Computed values

Zirconium-site hafnium adjacent to the oxygen self-interstitial (Hf_{Zr}–O_{i}) in baddeleyite (ZrO2) (charge -1, spin 1/2, about C1 symmetry, nucleus: Zr with 8 O at 2.07 to 2.33 Å, 2.11 Å from the atom with the most spin) was studied in PBEsol on HSE06 geometries (remark: this charge is never the stable one; the isotropic part lacks core polarization), where its Zr-91 spin-dipolar hyperfine constant A_dip (A∥ = A_iso + 2A_dip) equals 0.30 MHz. Zirconium-site aluminum adjacent to hafnium-site scandium (Al_{Zr}–Sc_{Hf}) in ZrHfO4 (No. 7) (polar orthorhombic phase, Hf and Zr in alternate (001) planes, charge -1, spin 1/2, about C1 symmetry, nucleus: Zr with 7 O at 2.03 to 2.31 Å, 4.72 Å from the atom with the most spin) was studied in HSE (remark: this charge is never the stable one; the isotropic part lacks core polarization), where its Zr-91 spin-dipolar hyperfine constant A_dip (A∥ = A_iso + 2A_dip) equals -0.69 MHz.